hybrid DFT (HSE06) predicts that Fr₂Se(110) surface (space group Fm3̄m, cubic) (6.0 Å film) has a calculated electronic band gap of 1.9 eV. MS1 gives a neutral Se-on-Sb antisite (site 1 of 2) in K2Sb2SeTe3 (space group P1) (32-atom cell) a total spin moment ms of the cell of 1 μ_B and a largest local spin magnetic moment μ_spin of 0.182 μ_B.